Calculated properties

| Formula | Symmetry | Method | Result |
|---|---|---|---|
| Rb2ThAu2Se4 | C2/m | r²SCAN+SOC | theoretical direct gap E_g,dir 1.297 eV |
| Zr2NbVN4 | P3m1, no. 156 | GGA-PBEsol | elastic stiffness coefficient c44 107.1 GPa; ν_H 0.287; longitudinal sound velocity v_l (polycrystalline) 8.027 km/s; transverse sound velocity v_t of the polycrystalline aggregate 4.388 km/s; elastic Debye temperature θ_D 663.5 K |